According to LAK ΔSCF on r2SCAN geometries, an O atom (neighbours Ga at 1.88 Å (which has 4 O), Ga at 1.90 Å (4 O), Ga at 1.92 Å (5 O)) in amorphous Ga-Zn oxide (Ga:Zn = 2:1) (defect-free, quenched sample 6) (remark: not checked against measurements; a learned potential made the glass) has a core-level O 1s binding-energy shift (relative to its element's mean in the defect-free film) of 0.60 eV.

At the r2SCAN ΔSCF level, Ag_{Mg} in MgO (charge -1, atom: O with 5 Mg at 1.95 to 2.10 Å and 1 Ag at 2.31 Å, 2.3 Å from the defect) (remark: such values missed their lab check) shows a core-level O 1s binding-energy shift (relative to the perfect crystal) of -0.97 eV, an initial-state part of the O 1s shift (relative to the perfect crystal) of -0.71 eV and a final-state (screening) part of the O 1s shift (relative to the perfect crystal) of -0.26 eV.

At the PBEsol ΔSCF on r2SCAN+rVV10 geometries level, an O atom (bonded to S, and to Co of the surface) of intact adsorbed MeSO3H on pristine Co(0001) (surface concentration Γ = 1.19 nm⁻²) (remark: not checked against measurements; at best metastable, as a reacted form is lower) shows a core-level O 1s binding-energy shift (relative to O bonded to S in gaseous MeSO3H, 1.43 Å from its heavy neighbour, after adding the adsorbate-free surface's work function) of -1.29 eV.

According to PBEsol ΔSCF on HSE06 geometries, an O atom (bonded to 4 La at 2.25 to 3.15 Å; 6.3 Å from the defect's centre; 4.9 Å into the amorphous La2O3 from the other interface) at an O vacancy (charge +2; 3.5 Å into the amorphous La2O3 from the interface) in a stack of La2O3 on HfO2 (both amorphous) (remark: atoms' shifts narrowly missed their lab check; one small model of the interface; includes a wider rearrangement of the stack) has a core-level O 1s binding-energy shift (relative to the mean line inside the amorphous La2O3 without the defect) of -0.03 eV, an initial-state part of the O 1s shift (relative to the mean line inside the amorphous La2O3 without the defect) of 0.01 eV and a final-state (screening) part of the O 1s shift (relative to the mean line inside the amorphous La2O3 without the defect) of -0.04 eV.